DFT results

HfTa4Nb5 (P4/mmm), (110) surface, 9.3 Å film by GGA-PBEsol (remark: doubtful) → average DOS within approximately ±0.2 eV of the Fermi level 1.398 states/eV per atom
(11-20) VMoC surface (P3m1), 7.4 Å thick film by HSE → average DOS within approximately ±0.2 eV of the Fermi level 0.519 states/eV per atom
Y3Ru2Zn (P4/mmm) by BEEF-vdW → average DOS within approximately ±0.2 eV of the Fermi level 0.646 states/eV per atom
(100) Ge2C surface (I-4m2), 7.0 Å thick film by HSE → average DOS within approximately ±0.2 eV of the Fermi level 0.157 states/eV per atom
(010) BaTeSe surface (Imm2), 11.0 Å thick film by r²SCAN → average DOS within approximately ±0.2 eV of the Fermi level 0.354 states/eV per atom
(11-20) Ta2WN3 surface (P-6m2), 4.4 Å thick film by HSE → average DOS within approximately ±0.2 eV of the Fermi level 0.554 states/eV per atom
(110) Ta5W4Pt surface (P4/mmm), 9.1 Å thick film by r²SCAN → average DOS within approximately ±0.2 eV of the Fermi level 0.669 states/eV per atom
(100) Pd3Se2 surface (Cmcm), 7.1 Å thick film by HSE (remark: doubtful) → average DOS within approximately ±0.2 eV of the Fermi level 0.393 states/eV per atom
(101) SrMnSb2 surface (P4/nmm), 8.1 Å thick film by LDA (remark: not the ground state) → average DOS within approximately ±0.2 eV of the Fermi level 0.570 states/eV per atom, spin polarization near E_F 11.84 %, largest on-site spin moment 2.492 Bohr magnetons
ZrInSn (Cmcm) by v2-sregTM → average DOS within approximately ±0.2 eV of the Fermi level 0.510 states/eV per atom
Mg6AuGa, film, in (100) orientation,, thickness ≈ 7 Å, indexed as {110} in the underlying tetragonal cell, Al substituted for the outermost Mg by HSE (remark: doubtful) → average DOS within approximately ±0.2 eV of the Fermi level 0.457 states/eV per atom
BaYPt2 (P4/mmm) by r²SCAN → average DOS within approximately ±0.2 eV of the Fermi level 0.431 states/eV per atom, average electron speed at the Fermi level 6.080 10⁵ m/s
(100) Mo2RhNi surface (I4/mmm), 5.6 Å thick film by rMS-RPBEl → average DOS within approximately ±0.2 eV of the Fermi level 1.099 states/eV per atom
(001) RhPt8Al2 surface (C2/m), 11.8 Å thick film by GGA-PBEsol → average DOS within approximately ±0.2 eV of the Fermi level 0.886 states/eV per atom
(010) Ni3AgSn2Bi surface (Cm), 4.2 Å thick film by HISS → average DOS within approximately ±0.2 eV of the Fermi level 0.506 states/eV per atom
CrAs2 (C2/m) by r²SCAN → average DOS within approximately ±0.2 eV of the Fermi level 0.372 states/eV per atom